* amorphous InGaZnO4 with a low mass density of 5.24 g cm⁻³, In atom (with a share of the trapped electrons; neighbours O at 2.07, 2.11 and 2.12 Å; nearest metal In at 2.77 Å; 1.46 Å from the defect) at an O vacancy (charge 0; the missing O was bonded to 3 In and 1 Zn; nearest metals In at 1.5 Å, In at 2.0 Å, Zn at 2.8 Å, In at 2.8 Å and In at 3.3 Å): r2SCAN ΔSCF (remark: not checked against measurements; a learned potential made the glass) In 3d BE shift vs. mean In BE of the defect-free film -0.21 eV
* amorphous In-Ga-Zn oxide (In:Ga:Zn = 3:1:2), In atom (with a share of the trapped electrons; neighbours O at 2.15, 2.20, 2.24, 2.25 and 2.27 Å; nearest metal In at 3.13 Å; 1.78 Å from the defect) at an O vacancy (charge 0; the missing O was bonded to 3 In; nearest metals In at 1.8 Å, In at 1.8 Å, In at 2.1 Å, Ga at 3.6 Å and Zn at 3.7 Å): LAK ΔSCF on r2SCAN geometries (remark: not checked against measurements; a learned potential made the glass) In 3d BE shift vs. mean In BE of the defect-free film -0.08 eV